DFT results

polar o-Hf0.5Zr0.5O2 with 25% of the cations replaced by Ti, fully relaxed, one Hf12Zr12Ti8O64 SQS, uniform switching through the tetragonal P4_2/nmc structure / HSE06 on r²SCAN+rVV10 geometries (remark: not checked against measurements; the tetragonal structure is no minimum here, so the path may pass by others) / switching barrier 26.3 meV per formula unit
HfCp2Cl2 adsorbed on Si(100)-(2×1), with one H on each dimer atom, intact molecule, surface coverage 0.85 nm^-2 / r²SCAN+rVV10 / net Bader charge on the adsorbate -0.02 e / vacuum level shift on adsorption -0.26 eV
gas-phase reaction SbMe2(NH2) → SbMe2 + NH2 / ωB97M-V//PBE0-D3(BJ) (remark: not checked against measurements) / bond dissociation enthalpy at 298 K 275.4 kJ/mol / Gibbs energy of reaction at 298 K and 1 bar 231 kJ/mol / Gibbs energy of reaction at 500 K and 1 bar 200 kJ/mol / Gibbs energy of reaction at 700 K and 1 bar 171 kJ/mol
indium gallium zinc oxide (InGaZnO4) in P2/m, (Al_Ga + H_i) complex, Ga and Zn ordered in rows, charge +1, C1 but nearly Cs symmetry, atom: the defect's H, with 1 O as neighbours / r²SCAN / single-atom (Einstein) wavenumber (stiffest axis, with all other atoms held) 3567 cm-1 / single-atom (Einstein) wavenumber (middle axis, with all other atoms held) 820 cm-1 / single-atom (Einstein) wavenumber (softest axis, with all other atoms held) 659 cm-1
bare Rh(111), surface Rh atom (bonded to 9 Rh, and to C and S of the adsorbate; 0.2 Å above the adsorbate-free surface's top heavy atom) beside reacted thiophene (rearranged), coverage 1.01 per nm² / r²SCAN ΔSCF on r²SCAN+rVV10 geometries (remark: its lab check passed, but had no case like this; other products may be lower) / core-level Rh 3d5/2 binding energy (from the Fermi level, calibrated to one measured line) 307.43 eV / core-level Rh 3d5/2 binding-energy shift (relative to the substrate's own line) 0.21 eV / initial-state part of the Rh 3d5/2 shift (relative to the substrate's own line) -0.07 eV / final-state (screening) part of the Rh 3d5/2 shift (relative to the substrate's own line) 0.28 eV
zincblende Si0.5Ge0.5, (P_Si + V_Si) complex, an ordered alloy, charge 0, spin 1/2, about C1 symmetry, nucleus: Si with 4 Ge at 2.39 to 2.42 Å, 5.91 Å from the atom with the most spin / PBEsol on HSE06 geometries (remark: the ground state is unsure) / net spin on the atom (in its Voronoi cell) 0.028 electrons
the aqueous cleavage of the Si-C bond of Si(OH)3-CH2SiH3 (a cluster model of SiC or SiCO) by HF, 4 further explicit waters, etchant at 1 mol/L, dissociative path / ωB97M-V/C-PCM//B3LYP-D4 (remark: this method missed its lab check) / Gibbs energy of the reactant complex relative to the separated reactants (25 °C) 19.2 kJ/mol / Gibbs energy of the first transition state relative to the separated reactants (Si-C breaks and 2 H transfers, 25 °C) 163.5 kJ/mol / Gibbs energy of the intermediate relative to the separated reactants (with the bond broken and nothing in its place, 25 °C) 123.8 kJ/mol / Gibbs energy of the second transition state relative to the separated reactants (Si-F forms and 2 H transfers, 25 °C) 142.2 kJ/mol / Gibbs energy of the product complex relative to the separated reactants (25 °C) -78.4 kJ/mol
SiMe3Cl adsorbed on Ge(100)-(2×1), with one Cl on each dimer atom, intact molecule, surface coverage 0.78 nm^-2 / r²SCAN+rVV10 (remark: not checked against measurements) / adsorption energy (negative if bound) -0.30 eV
tetragonal (P42/nmc) Hf0.5Zr0.5O2 with La on 6.25% of the cation sites, Ga on 6.25% of the cation sites and compensating vacancies on 3.12% of the O sites, stress-free, one quasi-random Hf14Zr14La2Ga2O62 cell / r²SCAN+rVV10 / volume per cation site 33.74 Å³
gas-phase ion-pair formation e⁻ + Zn(MeCp)2 → Zn(MeCp)⁺ + MeCp⁻ + e⁻ / B2GP-PLYP-D3(BJ)//ωB97X-D3(BJ) (remark: not checked against measurements) / thermochemical threshold energy at 0 K 8.31 eV
fourth intermediate in the aqueous cleavage of the Ti-O bond of Ti(OH)3-OTi(OH)3 (a cluster model of TiO2) by HO2⁻ (keeping its O-O bond), 3 further explicit waters, etchant at 1 mol/L, a path on which the metal first binds the new group; at this point: with the bond whole and a new group other than water on the metal / ωB97M-V/SMD//B3LYP-D4 / Ti-O Wiberg bond order (bond to the leaving group) 0.36 / intrinsic atomic orbital charge on the central Ti 1.45 e / intrinsic atomic orbital charge on the leaving O -0.80 e
ZB gallium monoarsenide, (Si_As + Si_Ga) complex, charge 0, C3v symmetry, local vibrational mode: the 3rd highest of 4, 2-fold degenerate / RPBE at r²SCAN's lattice / harmonic wavenumber (64-site cell, one k-point) 361 cm-1